DFT results

We ran r²SCAN on Zr3VN4 (space group Pm-3m) (remark: not the ground state) and found that its average volume per atom is 11.6 Å^3/atom.
We ran SevenNet-l3i5 (machine-learned potential) on Zr4ZnInC2 (space group Amm2) and found that its average volume per atom is 17.9 Å^3/atom.
We ran BEEF-vdW on RhAu2Zn3 (space group P4/mmm) and found that its average volume per atom is 15.8 Å^3/atom.
When Pu2Pt (space group Pnma) is calculated with GGA-PBEsol, the average volume per atom is 23.0 Å^3/atom.
We ran HSE on Ga2In2P3As (space group Cmm2) and found that its average volume per atom is 23.5 Å^3/atom.
When Sc4RhGa3 (space group P4/mmm) is calculated with r²SCAN, the average volume per atom is 18.1 Å^3/atom.
When HfNi4Ga3 (space group P4/mmm) is calculated with MACE-MPA-0 (machine-learned potential) (remark: doubtful: it relaxed to a cell whose proportions differ from the given one's by over 8%), the average volume per atom is 13.3 Å^3/atom.
We ran r²SCAN on ThNiSi (space group I41md) and found that its average volume per atom is 19.4 Å^3/atom.
We ran r²SCAN on HfTa5Mo4 (space group P4/mmm) and found that its average volume per atom is 17.3 Å^3/atom.
We ran HSE on InAl4N4Sb (space group I-4) and found that its average volume per atom is 13.9 Å^3/atom.
We ran GGA-PBEsol on MgZnGe4O10 (space group C2) and found that its average volume per atom is 11.4 Å^3/atom.
We ran GGA-PBEsol on monoclinic lithium zirconium oxide (space group C2/c) and found that its average volume per atom is 10.0 Å^3/atom.
When Hf7NbIn4 (space group Cm) is calculated with r²SCAN, the average volume per atom is 21.4 Å^3/atom.
We ran GGA-PBEsol on SrPb3Ba2B2N6 (space group I4mm) and found that its average volume per atom is 18.5 Å^3/atom.
We ran GGA-PBEsol on Mn3Pt (space group Pm-3m) and found that its average volume per atom is 11.6 Å^3/atom.
When ZrRhAs (space group P-62m) is calculated with GGA-PBEsol, the average volume per atom is 16.2 Å^3/atom.